{"compound": "2H-MoS₂", "system": "W substituting for Mo adjacent to N substituting for S, 2H phase, experimental lattice parameters, 0 charge state, Cs symmetry", "method": "r2SCAN", "length of the defect's N-W bond [Å]": 1.990, "total spin magnetic moment [μ_B]": 1}